DFT results

Within DFT-r2SCAN, the (1 1 1) surface of GaCuMn2 in Fm-3m (remark: perhaps lowered by a distortion) is found to have a surface energy σ of 1.6 J m⁻².

The (1 1 -1) surface of Mn6LiO12 in P2/m was studied in DFT-r2SCAN, where its surface energy σ equals 0.9 J m⁻².

Within DFT-r2SCAN, the (0001) surface of ReMn3O8 in P-3m1 is found to have a surface energy σ of 0.8 J m⁻².

The (1 0 0) surface of Cr2Te2S in Pbcn was studied in r²SCAN+rVV10, where its surface energy σ equals 0.7 J m⁻².

Within DFT-r2SCAN, the (0 1 0) surface of MgB2O4 in P2_1/c is found to have a surface energy σ of 1.2 J m⁻².

Within DFT-r2SCAN, the (3 3 1) surface of ZnMn2Mg in F-43m is found to have a surface energy σ of 1.4 J m⁻².

Within DFT-r2SCAN, the (1 0 1) surface of NaTcO5As in Pnma is found to have a surface energy σ of 0.7 J m⁻².

Within DFT-r2SCAN, the (3 1 1) surface of Rh2FeTm in Fm-3m is found to have a surface energy σ of 1.7 J m⁻².

The (3 0 1) surface of PdNi8 in I4/mmm was studied in DFT-r2SCAN, where its surface energy σ equals 2.0 J m⁻².

Within DFT-r2SCAN, the (1 0 0) surface of AgCs4Sb2Cl12 in P4/mmm (remark: perhaps lowered by a distortion) is found to have a surface energy σ of 0.1 J m⁻².

Within DFT-PBEsol, the (20-23) surface of Mn2GeC in P6_3/mmc is found to have a surface energy σ of 1.9 J m⁻².

Within DFT-r2SCAN, the (1 1 0) surface of CrGe2 in I4/mcm is found to have a surface energy σ of 1.0 J m⁻².

The (2 1 1) surface of BeIr2Fe in Fm-3m was studied in DFT-r2SCAN, where its surface energy σ equals 3.0 J m⁻².

Within DFT-r2SCAN, the (0 0 1) surface of GeSe2S in Pna2_1 is found to have a surface energy σ of 0.3 J m⁻².

Within DFT-PBEsol, the (100) surface of CoBe3O in P-4m2 (no spin) (remark: perhaps lowered by a distortion) is found to have a surface energy σ of 2.4 J m⁻².

Within DFT-r2SCAN, the (0 1 0) surface of FeMnCrC in Pna2_1 is found to have a surface energy σ of 2.4 J m⁻².

The (001) surface of Th4CoPd14In in C2/m was studied in DFT-r2SCAN, where its surface energy σ equals 1.2 J m⁻².

The (1 0 0) surface of LiSi2B in P4_2/nmc was studied in DFT-r2SCAN (remark: may be polar), where its surface energy σ equals 1.6 J m⁻².

Within r²SCAN+rVV10, the (023) surface of Bi2Mg10Te7 in C2 is found to have a surface energy σ of 0.5 J m⁻².

The (01-12) surface of GaNi18O38 in R-3 was studied in DFT-r2SCAN, where its surface energy σ equals 1.0 J m⁻².

The (111) surface of Sr2FeRuO6 in C2/m was studied in DFT-r2SCAN, where its surface energy σ equals 1.3 J m⁻².

The (311) surface of LiCoCr4S8 in F-43m was studied in DFT-r2SCAN, where its surface energy σ equals 0.8 J m⁻².

The (1 0 0) surface of AlCoMg30O32 in P4/mmm was studied in r²SCAN+U, where its surface energy σ equals 1.1 J m⁻².

Within DFT-r2SCAN, the (110) surface of BiPO4 in C2/c is found to have a surface energy σ of 0.6 J m⁻².

Within DFT-r2SCAN, the (0 1 1) surface of CuNiV2Si2 in Pmn2_1 is found to have a surface energy σ of 2.4 J m⁻².

Within DFT-r2SCAN, the (101) surface of Na2MgPb in P4/nmm is found to have a surface energy σ of 0.3 J m⁻².

Within DFT-r2SCAN, the (1 1 2) surface of Pt3Fe5 in I4/mmm is found to have a surface energy σ of 2.1 J m⁻².

The (1 0 0) surface of CuNiSc2 in Pm-3m (nonmagnetic calculation) was studied in DFT-r2SCAN, where its surface energy σ equals 1.7 J m⁻².

Within r²SCAN+rVV10, the (2 1 0) surface of SnCs4Te4 in I-42m is found to have a surface energy σ of 0.1 J m⁻².

The (0 1 2) surface of Tc3Ti5Sr8O24 in Pmmm was studied in r²SCAN+U, where its surface energy σ equals 1.4 J m⁻².

Within DFT-PBEsol, the (11-22) surface of Nb4Mn6NiBe in P-3m1 (no spin) is found to have a surface energy σ of 3.3 J m⁻².

Within DFT-PBEsol, the (1 1 1) surface of GaPd4Ni3 in Im-3m (nonmagnetic calculation) is found to have a surface energy σ of 2.1 J m⁻².